When HfTiN2Br2 (space group P2/m) is calculated with r2SCAN+D3(BJ), the harmonic average of the effective mass of holes over crystal directions is 1.205 m_0, the highest zone-center phonon frequency of the computed cell is 717.1 cm⁻¹ and the energy of mixing ΔE<sub>mix</sub> (reference states: TiNBr and HfNBr, both in space group R-3m) is 15.57 meV/atom. We ran GW (G0W0@r2SCAN) on Ti<sub>3</sub>GeO<sub>8</sub> (space group Pmmm, #47) (keeping the Sn<sub>3</sub>GeO<sub>8</sub> lattice) and found that its calculated bandgap energy is 2.19 eV. When lime (CaO) (shear strain of +1.8% between the [110] and [001] directions) is calculated with r2SCAN+D4, the static dielectric constant κ is 13.8. As measured, unstrained CaO (Fm-3m) has a static permittivity of 11.8 (283 K, at 2 MHz). When TaSiC<sub>2</sub> (space group Pmn2<sub>1</sub>, #31) is calculated with LAK (remark: doubtful: it includes the strain energy of another functional's geometry), the formation enthalpy is 0.01 eV atom⁻¹. When K4Na2PBi (space group P-6m2) is calculated with RPA@r2SCAN, the formation enthalpy is -0.44 eV atom⁻¹. We ran HSE06 on RuNiCu<sub>4</sub> (space group P4/mmm, #123) and found that its elastic tensor component C<sub>33</sub> is 207.6 GPa, its elastic tensor component C<sub>44</sub> is 90.32 GPa, its ν<sub>H</sub> is 0.349, its longitudinal wave velocity of the polycrystalline aggregate is 5.091 km/s, its S-wave velocity of the polycrystalline material is 2.453 km/s and its elastic-constant Debye temperature T<sub>D</sub> is 359.5 K. When Pt<sub>3</sub>Zn (space group P-6m2, #187) is calculated with r2SCAN, the formation enthalpy is -0.27 eV atom⁻¹. We ran GAM on LaTiNi<sub>2</sub> (space group Amm2, #38) (keeping the LaScNi<sub>2</sub> lattice) (remark: doubtful: the average over energy may be far from the value at the Fermi level itself, and can even change the other way) and found that its average DOS within approximately ±0.2 eV of the Fermi level is 1.490 states/eV per atom.